{"formula": "bare Ru(0001) surface", "case": "tris(dimethylamino)silane adsorbed on a full inhibitor layer of (dimethylamino)trimethylsilane (bound by SiMe3(NMe2) → SiC5H14N* + ½ H2; 1.9 per nm²), less one molecule per cell,, 1.57 nm² cell", "xc": "transition-state theory on rev-vdW-DF2//r2SCAN+rVV10", "remark": "not checked against measurements; with estimated vibrations", "Arrhenius Ea for molecular desorption at 250 °C [eV]": 1.25, "log10[k_des,mol (s⁻¹)] at 150 °C": 6.2, "log10[k_des,mol (s⁻¹)] at 250 °C": 9.0, "log10[k_des,mol (s⁻¹)] at 350 °C": 10.9}
{"formula": "amorphous SiO2 with 4.1 OH/nm²", "case": "butanoic acid adsorbed, 1.45 nm² cell", "xc": "transition-state theory on rev-vdW-DF2//r2SCAN+rVV10", "remark": "not checked against measurements; one patch of a glass that a learned potential made; the slab has a lower form", "Arrhenius Ea for molecular desorption at 250 °C [eV]": 1.15, "log10[k_des,mol (s⁻¹)] at 150 °C": 4.9, "log10[k_des,mol (s⁻¹)] at 250 °C": 7.5, "log10[k_des,mol (s⁻¹)] at 350 °C": 9.3, "log10[k_des,mol (s⁻¹)] at 450 °C": 10.5}